Calculated properties

With DFT (PBEsol), we obtain for Ga$_{Zn}^{0}$ in BaZnGa (Pnma) (24-atom cell, from the pure elements) a defect formation enthalpy ΔH$_f$ of -0.56 eV.